Calculated properties

## cubic Sc2O3 (space group Ia-3), Mg on Sc's site next to interstitial H, charge 0, on the Sc site with 6 O at 2.08 to 2.16 Å, atom: Mg with 1 H at 2.02 Å and 6 O at 2.05 to 2.19 Å, part of the defect
DFT (r2SCAN) results
Bader charge of Mg (ground state): 1.69 e

## tetragonal TaTiN2 (space group I41/amd), Mg_i migration, ordered alloy
DFT (r2SCAN) results
Bader charge of Mg (at the transition state): 1.63 e
magnetic moment of Mg (at the transition state): 0 μB
relaxation volume (at the transition state): 21.0 Å³
shortest Mg-N distance (at the transition state): 1.85 Å
shortest Mg-Ti distance (at the transition state): 2.15 Å
shortest Mg-Ta distance (at the transition state): 2.40 Å

## magnesium interstitial in amorphous WSi2, inserted into the largest voids, then relaxed, average over sites
DFT (r2SCAN) results
remark: a learned potential made the glass
Bader charge of Mg (at the easiest hop's saddle): 1.60 e
Bader volume of Mg (at the easiest hop's saddle): 5.7 Å³
magnetic moment of Mg (at the easiest hop's saddle): 0 μB
distance from Mg to its nearest atom (at the easiest hop's saddle): 2.46 Å

## orthorhombic ZrSi2 (zirconium disilicide) (space group Cmcm), Mg_i migration, axis convention c < a < b
DFT (r2SCAN) results
Bader charge of Mg (in the lowest state): 1.55 e
magnetic moment of Mg (in the lowest state): 0 μB
relaxation volume (in the lowest state): 22.1 Å³
shortest Mg-Si distance (in the lowest state): 2.36 Å
shortest Mg-Zr distance (in the lowest state): 2.90 Å

## B1 magnesia, B_Mg–V_O center, charge +3, atom: Mg with 5 O at 1.96 to 2.18 Å, 2.3 Å from the defect
DFT (r2SCAN) results
Bader charge of Mg (ground state): 1.65 e
change in the Bader charge of Mg (from the perfect crystal): -0.02 e

## cubic WN (tungsten mononitride) (space group Pm-3m), Mg_W defect
DFT (r2SCAN) results
Bader charge of Mg: 1.69 e
magnetic moment of Mg: 0 μB
relaxation volume: 0.3 Å³
shortest Mg-N distance: 2.09 Å